orthorhombic BaAuGa₂Sn (No. 44); r2SCAN meta-GGA; reflectance (450 nm): 55 %; reflectance (550 nm): 54 %; reflectance (633 nm): 55 %; reflectance (650 nm): 56 %
cubic Zr₆Ni₁₆Ge₇ (No. 225); r2SCAN meta-GGA; reflectance (450 nm): 49 %; reflectance (550 nm): 54 %; reflectance (633 nm): 57 %; reflectance (650 nm): 57 %
Ca2Pd4AgAs3 (P-4m2); r2SCAN meta-GGA; reflectance (450 nm): 39 %; reflectance (550 nm): 49 %; reflectance (633 nm): 56 %; reflectance (650 nm): 56 %
La2MnZnC (P4/mmm); r2SCAN meta-GGA; reflectance (450 nm): 48 %; reflectance (550 nm): 51 %; reflectance (633 nm): 55 %; reflectance (650 nm): 55 %